Task: estimate the LDA result for rhombohedral BaAsH in R3m, no. 160.
Answer: direction-averaged hole mass mh (harmonic mean) 0.234 m_e

Q: What does r2SCAN+D3(BJ) give for monoclinic Bi2Sb2SeTe5 in C2/m, no. 12?
A: The direction-averaged hole mass mh (harmonic mean) is 0.141 m_e, the highest Γ-point phonon frequency of the simulation cell is 165.8 1/cm and the ΔE_mix vs. C2/m Sb4SeTe5 and C2/m Bi4SeTe5 is 6.617 meV/atom.